gamma-Li8Ag5 / r2SCAN / ΔEf -0.15 eV/atom
Zr2V2FeCo (C2/m) / r2SCAN / ΔEf -0.12 eV/atom
Pb2TeO5 (C2/c, No. 15) / HSE06+D3 / ΔEf -1.14 eV/atom
CaTeO3 (P21, No. 4) / r2SCAN / ΔEf -2.12 eV/atom; vs measured: CaTeO3 (phase not stated): formation enthalpy -1123 kJ/mol, or -2.328 eV/atom
MnPt15Se16 (Fmm2, No. 42) / r2SCAN / ΔEf -0.40 eV/atom
ZnGaPS (Pmm2, No. 25) / r2SCAN+rVV10 / ΔEf -0.66 eV/atom
NbPt (Pmma) / PBEsol / ΔEf -0.66 eV/atom
Cu2ZnGeTe2S2 (Fmm2, No. 42) / HSE06+D3 / ΔEf -0.34 eV/atom
DyRh3Si2 (P6/mmm, No. 191) / r2SCAN / ΔEf -1.09 eV/atom
CuGeAsSe (Pmn21) / r2SCAN / ΔEf -0.18 eV/atom
SrPb2Cl6 (Pnma, No. 62) / r2SCAN / ΔEf -1.88 eV/atom
ScCoC2 (P4/nmm, No. 129) / r2SCAN / ΔEf -0.35 eV/atom
Fe7Ge3 (R-3m) / PBEsol / ΔEf -0.12 eV/atom
Pd3Bi2Se2 (C2/m) / r2SCAN / ΔEf -0.38 eV/atom
Ca3Co16MnO32 (P1) / r2SCAN+U / ΔEf -1.37 eV/atom
Ta2WGa2 (P4/mbm, No. 127) / r2SCAN / ΔEf -0.22 eV/atom
Y15MnGe16O56 (Cm, No. 8) / r2SCAN / ΔEf -2.79 eV/atom
CaY8Ni3F32 (C2/m, No. 12) / r2SCAN+U / ΔEf -3.97 eV/atom
PuPS4 (P-1) / r2SCAN+rVV10 / ΔEf -1.09 eV/atom
Hf3Ni4Ge2Si2 (Immm, No. 71) / r2SCAN / ΔEf -0.75 eV/atom
Y3ZnN (Pnma, No. 62) / r2SCAN / ΔEf -0.98 eV/atom
Mg4VO5 (R-3m, No. 166) / r2SCAN / ΔEf -2.82 eV/atom
LaRuSiN (P4/nmm, No. 129) / r2SCAN / ΔEf -0.75 eV/atom
Sc5Au4Tl (P4/mmm, No. 123) / r2SCAN / ΔEf -0.75 eV/atom